Computed values

Compound	System	Theory	Density of states within about 0.2 eV of the Fermi level [states/eV per atom]	Spin polarisation near the Fermi level [%]	Largest spin moment on one atom [μB]
PtCrSb2	(10-10) film, about 7 Å thick, with P for the outermost Sb	GGA-PBEsol	0.572	23.49	2.919